Computed values

CsKNa2Se2 (P-4m2) by DFT-r2SCAN (remark: doubtful: the cell and its end members may not have kept one structure) => formation energy referenced to the F-43m phases of KNaSe and CsNaSe 9.417 meV per atom